First-principles data

According to DFT-r2SCAN, Li2SnF6 [P321, trigonal] has a calculated VBM–CBM gap of 6.44 eV.